Computed values

We ran r²SCAN+rVV10 on triclinic AgCl8Hg2Tl (#2) and found that its electron mass within layers is 0.79 m_e, its electron density of states mass is 0.88 m_e, its effective density of conduction states at 300 K is 2.1e+19 per cm³, its distance to the next conduction band is 1.62 eV, its hole mass is 2.5 m_e and its hole mass within layers is 1.9 m_e.
When BaSb2S4 (Cmcm) is calculated with r²SCAN+rVV10, the computed least direct gap with spin-orbit coupling is 0.29 eV.
When monoclinic K3MnS6Sc2 (#12) is calculated with r2SCAN, the hole mass (along a) is 3.4 m_e and the hole mass (along b) is 16 m_e.
We ran r2SCAN on tetragonal As3CuLa2Pd4 (#115) and found that its plasma frequency is 3.47 eV, its rms Fermi velocity is 5.01 ×10⁵ m/s, its resistivity times mean free path is 21.2 ×10⁻¹⁶ Ω m², its lowest plasma frequency is 1.97 eV, its highest plasma frequency is 4.01 eV and its resistivity times mean free path along best axis is 15.9 ×10⁻¹⁶ Ω m².